{"formula": "free pair of neutral beryllium and neon atoms", "case": "lowest electronic state found, relative to the separate atoms", "xc": "scalar-relativistic MP2", "remark": "not checked against measurements", "pair potential V(r) at r = 0.25 Å [eV]": 639.0, "pair potential V(r) at r = 0.3 Å [eV]": 440.3, "pair potential V(r) at r = 0.35 Å [eV]": 323.0, "pair potential V(r) at r = 0.4 Å [eV]": 248.8, "pair potential V(r) at r = 0.45 Å [eV]": 192.3, "pair potential V(r) at r = 0.5 Å [eV]": 145.7}
{"formula": "free pair of neutral ruthenium and lead atoms", "case": "lowest electronic state found, relative to the separate atoms", "xc": "scalar-relativistic Hartree-Fock", "remark": "not checked against measurements; lacks spin-orbit coupling, which matters here", "pair potential V(r) at r = 1.8 Å [eV]": 12.15, "pair potential V(r) at r = 2 Å [eV]": 4.974, "pair potential V(r) at r = 2.2 Å [eV]": 1.805, "pair potential V(r) at r = 2.4 Å [eV]": 0.407}
{"formula": "an isolated pair of neutral Mg and Nb atoms", "case": "lowest electronic state found, relative to the separate atoms", "xc": "scalar-relativistic Hartree-Fock", "remark": "not checked against measurements", "pair potential V(r) at r = 0.2 Å [eV]": 9247.7, "pair potential V(r) at r = 0.25 Å [eV]": 5715.0, "pair potential V(r) at r = 0.3 Å [eV]": 3723.0, "pair potential V(r) at r = 0.35 Å [eV]": 2554.1, "pair potential V(r) at r = 0.4 Å [eV]": 1832.6, "pair potential V(r) at r = 0.45 Å [eV]": 1353.8}
{"formula": "free pair of neutral helium and titanium atoms", "case": "lowest electronic state found, relative to the separate atoms", "xc": "scalar-relativistic ωB97M-V", "remark": "not checked against measurements", "pair potential V(r) at r = 2 Å [eV]": 0.638, "pair potential V(r) at r = 2.2 Å [eV]": 0.479, "pair potential V(r) at r = 2.4 Å [eV]": 0.348}
{"formula": "free pair of neutral tin and rhenium atoms", "case": "lowest electronic state found, relative to the separate atoms", "xc": "scalar-relativistic PBE0", "remark": "not checked against measurements; lacks spin-orbit coupling, which matters here", "pair potential V(r) at r = 1.1 Å [eV]": 185.6, "pair potential V(r) at r = 1.2 Å [eV]": 121.3, "pair potential V(r) at r = 1.3 Å [eV]": 79.86, "pair potential V(r) at r = 1.4 Å [eV]": 52.98, "pair potential V(r) at r = 1.5 Å [eV]": 34.89, "pair potential V(r) at r = 1.6 Å [eV]": 22.53}
{"formula": "an isolated pair of neutral Mg and Si atoms", "case": "lowest electronic state found, relative to the separate atoms", "xc": "scalar-relativistic Hartree-Fock", "remark": "not checked against measurements", "pair potential V(r) at r = 0.35 Å [eV]": 1114.4, "pair potential V(r) at r = 0.4 Å [eV]": 814.5, "pair potential V(r) at r = 0.45 Å [eV]": 622.7, "pair potential V(r) at r = 0.5 Å [eV]": 495.3, "pair potential V(r) at r = 0.6 Å [eV]": 291.3, "pair potential V(r) at r = 0.7 Å [eV]": 171.0}
{"formula": "free pair of neutral neon and tellurium atoms", "case": "lowest electronic state found, relative to the separate atoms", "xc": "scalar-relativistic r²SCAN", "remark": "not checked against measurements", "pair potential V(r) at r = 1.8 Å [eV]": 3.593, "pair potential V(r) at r = 2 Å [eV]": 2.272, "pair potential V(r) at r = 2.2 Å [eV]": 1.207, "pair potential V(r) at r = 2.4 Å [eV]": 0.610, "pair potential V(r) at r = 2.6 Å [eV]": 0.296, "pair potential V(r) at r = 2.8 Å [eV]": 0.136}
{"formula": "free pair of neutral lanthanum and gold atoms", "case": "lowest electronic state found, relative to the separate atoms", "xc": "scalar-relativistic LDA", "remark": "not checked against measurements", "pair potential V(r) at r = 0.9 Å [eV]": 545.1, "pair potential V(r) at r = 1 Å [eV]": 336.3, "pair potential V(r) at r = 1.1 Å [eV]": 208.4, "pair potential V(r) at r = 1.2 Å [eV]": 130.2, "pair potential V(r) at r = 1.3 Å [eV]": 81.70, "pair potential V(r) at r = 1.4 Å [eV]": 51.13}